Computed values

Crystal, Space group, Functional, Result
LaCuZn2Al, Imm2, r2SCAN, unscreened plasma energy of free electrons 4.86 eV; least unscreened plasma energy over polarisations 4.23 eV; lowest plasmon 12.89 eV; plasmonic quality −ε1/ε2 at 633 nm 0.09; sunlight absorbed by an opaque piece 37 %; daylight through a 10 nm film 26 %
Ba4Mn3TiO12, "R-3m, #166", r2SCAN+U, mean Bader basin volume (Ba) 21.2 Å³; mean Bader basin volume (Mn) 6.6 Å³; mean Bader basin volume (Ti) 7.0 Å³; mean Bader basin volume (O) 12.2 Å³
TiIr4Zn2Ga, "P4/mmm, #123", r2SCAN, nearest neighbours (Ir–Ga) 2.61 Å; nearest neighbours (Ir–Zn) 2.61 Å; nearest neighbours (Ti–Ir) 2.63 Å
PTeS3, "P2_1/c, #14", r2SCAN+rVV10, bulk over shear modulus 1.75; longitudinal sound speed 2.70 km/s; transverse sound speed 1.54 km/s; mean sound speed 1.71 km/s; Debye temperature 170 K; minimum lattice thermal conductivity 0.36 W/(m K)